First-principles data

* amorphous InGaZnO4 with no surface termination, one impact of a neutral 25 eV H atom, normal incidence (θ = 0°), target point 0.1 Å from the highest In atom, passing 1.69 Å from O at top level and 0.10 Å from In 1.2 Å beneath the top, slab held at 0 K, depth below the uppermost host atom (negative values above it): r2SCAN molecular dynamics (remark: the pseudopotentials make the closest collision's repulsion too high; one trajectory, not a mean; a learned potential made the glass) gain in potential energy (at 0.1 fs) -0.04 eV, gain in potential energy (at 1 fs) -0.09 eV, gain in potential energy (at 1.9 fs) -0.13 eV, gain in potential energy (at 2.9 fs) 0.55 eV, gain in potential energy (at 3.8 fs) 11.80 eV, gain in potential energy (at 4.4 fs) 24.65 eV
* β-Si3N4(0001) with a density of 6.0 nm⁻² F and 6.0 nm⁻² NH, one impact of a neutral 25 eV Ar atom, incidence along the surface normal, impact parameter 0.15 Å with respect to H at height 0.7 Å and 0.52 Å with respect to N at depth 0.2 Å, surface temperature 0 K, depth counted downward from the top host atom: r2SCAN molecular dynamics (remark: one trajectory, not a mean) gain in potential energy (at 1.2 fs) -0.03 eV, gain in potential energy (at 7.1 fs) 0.04 eV, gain in potential energy (at 13 fs) 0.99 eV, gain in potential energy (at 19 fs) 4.97 eV, gain in potential energy (at 26.7 fs) 11.44 eV, gain in potential energy (at 27.6 fs) 11.66 eV
* CH3-saturated Si(111), one CH3 per top Si, one impact of a neutral 25 eV Ar atom, normal incidence (θ = 0°), target point 0.1 Å from the highest Si atom, passing 0.96 Å from H 2.3 Å above the top and 0.99 Å from H 2.3 Å above the top, slab held at 0 K, depth below the uppermost host atom (negative values above it): r2SCAN molecular dynamics (remark: one trajectory, not a mean) gain in potential energy (at 355.6 fs) 10.06 eV
* TMS-capped α-cristobalite SiO2(101) with 2.4 nm⁻² OSi(CH3)3 and 2.4 nm⁻² OH, one impact of a neutral 25 eV Ar atom, perpendicular incidence, aimed 0.1 Å off the highest Si atom, path 0.87 Å from H (2.2 Å above the top) and 1.28 Å from C (1.2 Å above the top), substrate at 0 K, depths from the host's highest atom, positive downward, negative above: r2SCAN molecular dynamics (remark: the total energy wasn't well conserved; one trajectory, not a mean) gain in potential energy (at 40.6 fs) 13.30 eV, gain in potential energy (at 46.2 fs) 12.36 eV, gain in potential energy (at 96.6 fs) 14.14 eV, gain in potential energy (at 142.1 fs) 12.91 eV, gain in potential energy (at 164.7 fs) 13.02 eV, gain in potential energy (at 210.4 fs) 11.07 eV
* initially bare Mo(110), then modified (added N: 3.6 per nm²), recoil ejection of MoN from the surface, kick along the outward normal to the group MoN as a whole with ligands that it shared with its neighbours, which has 10 Mo-Mo and 2 N-Mo bonds to the surface and whose Mo lies 1.08 Å below the highest atom, 0.84 nm² cell at 0 K, one trajectory after a recoil of 10.93 eV: r2SCAN molecular dynamics gain in potential energy (at 13.41 fs) 1.58 eV, gain in potential energy (at 26.56 fs) 3.12 eV, gain in potential energy (at 40.89 fs) 3.84 eV, gain in potential energy (at 59.49 fs) 5.55 eV, gain in potential energy (at 78.94 fs) 6.28 eV, gain in potential energy (at 101.29 fs) 7.60 eV
* monoclinic HfO2(-111) hydroxylated with 2.3 nm⁻² terminal and 2.3 nm⁻² bridging OH, then with 4.6 nm⁻² of the OH exchanged for Cl, one impact of a neutral 25 eV Ar atom, θ = 0°, impact point 0.1 Å from the uppermost Hf atom, impact parameter 1.97 Å to an Cl at +1.2 Å and 0.10 Å to an Hf at −0.3 Å relative to the top, Ts = 0 K, depth positive below the highest host atom, negative above: r2SCAN molecular dynamics (remark: the total energy wasn't well conserved; one trajectory, not a mean) gain in potential energy (at 369.7 fs) 6.22 eV